Formula, Case, Method, Remark, Result
the gas-phase reaction BH2I → BH + HI, -, transition-state theory on PBE0-D3(BJ), not checked against measurements; the saddle lies below the separated products, log10 of the high-pressure-limit rate constant in s⁻¹ at 200 °C -31.6; log10 of the high-pressure-limit rate constant in s⁻¹ at 300 °C -23.2; log10 of the high-pressure-limit rate constant in s⁻¹ at 400 °C -17.5
gaseous Mo(NtBu)F2⁻, "doublet, anion of: (tert-butylimido)difluoromolybdenum", ωB97X-D3(BJ), -, Hirshfeld charge q(Mo) 0.23 e; NtBu Hirshfeld charge -0.47 e; Hirshfeld (stockholder) charge of each F atom -0.38 e; Hirshfeld spin population on the Mo atom 0.95; Hirshfeld spin population of the tert-butylimido group -0.04; Hirshfeld ρs per F atom 0.05